Computed values

tetragonal Ca₂AuAg in P4/mmm by DFT-PBEsol => B0 50 GPa
tetragonal Fe₃CoPt₂ in P4/mmm by DFT (r2SCAN) => B0 210 GPa
orthorhombic ScYN₂ in Pmmm by DFT (r2SCAN) => B0 187 GPa
monoclinic Co₂SbAsO₂ in P2₁ by DFT-PBEsol => B0 159 GPa
trigonal SrLi₂S₂ in P-3m1 by rev-vdW-DF2 => B0 45 GPa
orthorhombic Ga₄NP₂Bi in Pmm2 by PET-OMat-S (machine-learned potential) => B0 67 GPa
tetragonal MgMoCu₂ in P4/mmm by DFT-PBEsol => B0 133 GPa
TiVMoCo in F-43m by SG4 => B0 214 GPa
cubic ZnAu₃ in Pm-3m by DFT (LDA) => B0 176 GPa
monoclinic Cu₁₀AgAu in C2/m by EAM (force field) => B0 107 GPa
cubic KBaTi₂O₆ in Fm-3m by GAM (remark: doubtful) => B0 145 GPa
B11 TiAu in P4/nmm by PET-OMAD-S (machine-learned potential) => B0 150 GPa